First-principles data

r²SCAN predicts that CaLu2O4 [Pnma] has a static k value of 27.2.
r2SCAN+rVV10 gives CaZrSi2O7 [C2, #5] a static k value of 10.8.